| compound | space group | case | theory | remark | ⟨vF⟩ [×10⁵ m/s] |
|---|---|---|---|---|---|
| CaPdCd | Pnma | r2SCAN structure, axes b < a < c | r2SCAN | - | 7.18 |
| hexagonal Ni3Sn | - | r2SCAN lattice parameters and atomic positions | PBEsol | - | 4.09 |
| TiRh3 | Pm-3m | r2SCAN structure | PBEsol | - | 5.22 |
| Mo3B2 | P4/mbm | r2SCAN structure | LAK | - | 6.17 |
| SrSi2 | P4332 | r2SCAN structure | r²SCAN + spin-orbit coupling | its Fermi surface is small, so slight doping could change this greatly; it has a gap, or nearly one, in some functional, so may be no metal | 2.73 |
| YNi2 | Fd-3m | r2SCAN lattice parameters and atomic positions | r2SCAN | - | 4.00 |
| La3Ta2N6 | I4/mmm | r2SCAN structure | LAK | - | 6.22 |
| LaOs2Si2 | I4/mmm | r2SCAN lattice parameters and atomic positions | PBEsol | - | 5.42 |
| Hf4NiP | P4/mcc | r2SCAN lattice parameters and atomic positions | r²SCAN + spin-orbit coupling | - | 3.07 |
| LiCa2Si3 | Pnnm | DFT-r2SCAN optimised structure, c0 < a0 < b0 | PBEsol | - | 5.13 |
| hexagonal nickel nitride | - | r2SCAN lattice parameters and atomic positions | HSE06 | - | 4.47 |
| LaPd5 | P6/mmm | r2SCAN structure | LAK | - | 4.11 |